DFT results

We ran MS0 on NbFeIrNi [No. 47] (↑↑↓ spin order) and found that its net magnetization is 0.1 Bohr magnetons per atom.
We ran HISS on CoAg₇ [No. 139] and found that its net magnetization is 0.0 Bohr magnetons per atom.